TaW2MoSi8 (space group P2/m) by PET-MAD-S 1.6 (machine-learned potential) => formation energy per atom -0.36 eV atom⁻¹
Ga8SeS7 (space group P3m1) by PET-OMAD-S+D3(BJ) (machine-learned potential) => formation energy per atom -0.70 eV atom⁻¹
trigonal Si2GeSn (space group P3m1, no. 156) by revPBE (remark: doubtful: it includes the strain energy of another functional's geometry) => formation energy per atom 0.14 eV atom⁻¹
orthorhombic HfIrSi2 (space group Pmn2_1, no. 31) by GGA-PBE => formation energy per atom -0.65 eV atom⁻¹
hexagonal MgMn6Ga6 (space group P6/mmm, no. 191) by MACE-MPA-0 (machine-learned potential) => formation energy per atom -0.14 eV atom⁻¹
tetragonal YSc2AlN4 (space group I-4m2, no. 119) by PET-OMat-S (machine-learned potential) => formation energy per atom -1.54 eV atom⁻¹
NbWTi2O8 (space group Cm) by GGA-PBE (remark: doubtful: it includes the strain energy of another functional's geometry) => formation energy per atom -2.72 eV atom⁻¹
monoclinic Sr2ZrRuO6 (space group C2/m, no. 12) by WC (remark: doubtful: it includes the strain energy of another functional's geometry) => formation energy per atom -2.84 eV atom⁻¹
rhombohedral SnGe3O8 (space group R-3, no. 148) by GGA-PBEsol => formation energy per atom -1.63 eV atom⁻¹
orthorhombic CoAg3 (space group Pmmm, no. 47) by GGA-PBE (remark: doubtful: it includes the strain energy of another functional's geometry) => formation energy per atom 0.33 eV atom⁻¹
tetragonal Ca4CCl4 (space group I4/mmm, no. 139) by PET-MAD-S 1.6+D3(BJ) (machine-learned potential) => formation energy per atom -1.86 eV atom⁻¹
KNaHI (space group P4mm) by WC => formation energy per atom -0.90 eV atom⁻¹